First-principles data

AlGaIn2As2P2 in Pmm2; r²SCAN+D4; bulk modulus K: 73 GPa
Zn3HgCdS5 in R3m; PBEsol; bulk modulus K: 69 GPa
Pt2TiZrSi4 in Pm; PET-OMat-S (machine-learned potential); bulk modulus K: 143 GPa
HgZnSeTe in R3m; SevenNet-l3i5 (machine-learned potential); bulk modulus K: 41 GPa
zinc-blende AlP in F-43m; PET-MAD-S 1.6+D3(BJ) (machine-learned potential); bulk modulus K: 82 GPa; vs measured: bulk modulus 95 GPa
AlSc3N4 in Pm-3m; SevenNet-0 (machine-learned potential); bulk modulus K: 215 GPa
Sr3BaF8 in C2/m; SevenNet-l3i5+D3(BJ) (machine-learned potential); bulk modulus K: 69 GPa
Si4SnGe3 in P-43m; PET-OMat-S (machine-learned potential); bulk modulus K: 66 GPa